rupture of the Si–N linkage of Si(OH)₃–NHSi(NH₂)₃ (a molecular model of silicon nitride) by HF and H₃O⁺ acting together in water, microsolvated by 3 additional H2O, c(preassociated etchant) = 1 mol/L, associative path / ωB97M-V/SMD//B3LYP-D4 (remark: this method missed its lab check; the change with temperature is unreliable; ωB97M-V's Si-N barriers are far below those from measured etch rates) / free energy of activation ΔG_act (80 °C, max. rise from reactants or any prior minimum): 36.0 kJ/mol / decadic logarithm of the Eyring–Polanyi rate per bond in s⁻¹ at 80 °C with the pre-formed etchant complex at 1 mol dm⁻³: 7.5
a-InZnO (In:Zn = 1:2), Zn atom (bonded to 4 O; 3.42 Å from the defect) at interstitial H (charge -1; as H on metal; nearest metals Zn at 1.6 Å, Zn at 1.9 Å, In at 2.2 Å, Zn at 3.0 Å and In at 3.4 Å) / LAK on r2SCAN geometries (remark: such values missed their lab check; a learned potential made the glass; usually not the lowest form at this charge) / nuclear quadrupole coupling constant C_Q of ⁶⁷Zn: 18.1 MHz